r2SCAN+rVV10 with HSE06 band edges predicts that LaBr3(10-11) [P6_3/m] with a SrHg(110) [Pm-3m] overlayer (remark: this method failed a lab check: a barrier's change between two metals on one substrate) has a ΦBn of 0.632 eV and a ΦBp of 3.77 eV.
r2SCAN+rVV10 with HSE06 band edges predicts that Al(111) on KBr(110) (rock salt structure) has a ΦBn of 2.04 eV.
r2SCAN with HSE06 band edges predicts that a film of Be on AlAs(110) (remark: this method failed a lab check: a barrier's change between two contacts on one III–V crystal; this method failed a lab check: a barrier's change between two nitrides or other such compounds on Si or Ge) has a ΦBn of 0.638 eV and a ΦBp of 1.35 eV.
r2SCAN+rVV10 with HSE06 band edges predicts that P63/mmc Zr(0001) on P63/mmc Li3As(0001) (remark: this method failed a lab check: a barrier's change between two metals on one substrate) has a ΦBn of -0.345 eV and a ΦBp of 1.43 eV.